Simulation summary

- gaseous Nb(NtBu)Br⁺, doublet, cation of: bromo(tert-butylimido)niobium: ωB97X-D3(BJ) r(Nb-N) 1.692 Å, r(Nb-Br) 2.372 Å, bromine–niobium–nitrogen angle 105 deg
- gas-phase dissociative electron attachment e⁻ + InMe(NMe2)2 → In(NMe2)2 + CH3⁻: r²SCAN-D4//ωB97X-D3(BJ) (remark: not checked against measurements) thermodynamic threshold (T = 0 K) 2.38 eV